Calculated properties

molybdenite (MoS2) (P63/mmc), Ti dopant on a Mo site (Ti_Mo), 2H phase, at the experimental lattice parameters, q = -2 by DFT (r2SCAN) (remark: such values missed their lab check, which had only other elements) -> initial-state S 2p binding-energy shift from the perfect crystal (mean over 6 atoms 2.4 Å from the defect's centre) -1.34 eV, initial-state Mo 3d binding-energy shift from the perfect crystal (mean over 6 atoms 3.2 Å from the defect's centre) -0.96 eV, initial-state S 2p binding-energy shift from the perfect crystal (mean over 3 atoms 4.0 Å from the defect's centre) -0.77 eV
tungstenite (WS2) (P63/mmc), tungsten divacancy (Va_W–Va_W), 2H phase, at the experimental lattice parameters, q = 0 by DFT (r2SCAN) (remark: such values missed their lab check, which had only other elements) -> initial-state S 2p binding-energy shift from the perfect crystal (one atom 3.4 Å from the defect's centre) -1.02 eV, initial-state S 2p binding-energy shift from the perfect crystal (one atom 3.5 Å from the defect's centre) -0.24 eV, initial-state S 2p binding-energy shift from the perfect crystal (one atom 3.6 Å from the defect's centre) -0.56 eV, initial-state W 4f binding-energy shift from the perfect crystal (one atom 3.7 Å from the defect's centre) 0.36 eV, initial-state S 2p binding-energy shift from the perfect crystal (one atom 3.7 Å from the defect's centre) -1.08 eV, initial-state S 2p binding-energy shift from the perfect crystal (one atom 3.9 Å from the defect's centre) 0.29 eV